DFT results

We ran r²SCAN+rVV10//rev-vdW-DF2 on the conversion of one adsorbed N2H4 to 2 adsorbed NH2 species on the ruthenium (10-15) surface precovered by NH at an areal density of 8.9 per nm² (slab cell with a surface area of 1.35 nm²) (remark: the same calculation in rev-vdW-DF2 missed its lab check on clean surfaces' barriers; the layer rearranges into a higher form than its reference, and a lower one may exist; any barrier to entering the layer is left out) and found that its energy of the transition state relative to the gas-phase reactant is -0.56 eV.

We ran rev-vdW-DF2 on the reaction CH3OH* → CH3* + OH* on Ir(111) precovered with 9.7 O per nm² (1.03 nm² cell) (remark: this method missed its lab check on clean surfaces' barriers; the barrier may be too high, as the path starts above the reactants' lowest state; the layer rearranges into a higher form than its reference, and a lower one may exist; the search may have missed a lower arrangement of the layer) and found that its energy of the transition state relative to the gas-phase reactant is 1.69 eV and its energy of the transition state less that on the clean surface, both relative to the gas is 0.24 eV.

When the reaction CH3OH* → CH2OH* + H* on Rh(211) precovered with 1.7 hfac per nm² (1.78 nm² cell, hfac: hexafluoroacetylacetonate) is calculated with optB88-vdW//rev-vdW-DF2 (remark: the same calculation in rev-vdW-DF2 missed its lab check on clean surfaces' barriers; the layer has a lower arrangement that the search missed; the layer rearranges into a higher form than its reference, and a lower one may exist; the search may have missed a lower arrangement of the layer; any barrier to entering the layer is left out), the energy of the transition state relative to the gas-phase reactant is -0.58 eV.

We ran optB88-vdW//rev-vdW-DF2 on the elementary step Mo((CH3)3CN)2(N(CH3)2)2(ads) → Mo(CH3C(CH2)(CH3)N)((CH3)3CN)(N(CH3)2)2(ads) + H(ads) on NH-precovered Mo(321) (9.0 NH nm⁻²) (slab cell with a surface area of 1.67 nm²) (remark: the same calculation in rev-vdW-DF2 missed its lab check on clean surfaces' barriers; the barrier may be far too high, as the path may not begin at the reactant's lowest pose; the search may have missed a lower arrangement of the layer; any barrier to entering the layer is left out) and found that its energy of the transition state relative to the gas-phase reactant is -0.09 eV.

We ran RPBE//rev-vdW-DF2 on the reaction RuCp2* → Ru(cyclo[CCHCHCHCH])(Cp)* + H* on Al/Ru-terminated RuAl(110) and found that its energy of the transition state relative to the gas-phase reactant is 0.72 eV.

When the reaction MoCl4* → MoCl3* + Cl* on Si-terminated tetragonal MoSi2(112) precovered with 6.5 CH3 per nm² (1.24 nm² cell) is calculated with r²SCAN+rVV10//rev-vdW-DF2 (remark: the same calculation in rev-vdW-DF2 missed its lab check on clean surfaces' barriers; the layer has a lower arrangement that the search missed; the surface itself rearranges; the layer rearranges into a higher form than its reference, and a lower one may exist; may include a further rebuilding of the surface), the energy of the transition state relative to the gas-phase reactant is -0.19 eV and the energy of the transition state less that on the clean surface, both relative to the gas is 2.50 eV.

When the reaction CoCp(CO)2* → Co(cyclo[CCHCHCHCH])(CO)2* + H* on Co/Si-terminated CoSi(100) precovered with 20.5 Co per nm² (slab cell with a surface area of 1.56 nm²) is calculated with r²SCAN+rVV10//rev-vdW-DF2 (remark: the same calculation in rev-vdW-DF2 missed its lab check on clean surfaces' barriers; the energy of spin polarization is rev-vdW-DF2's; the slab's lower magnetic state isn't used), the energy of the transition state relative to the gas-phase reactant is -3.81 eV.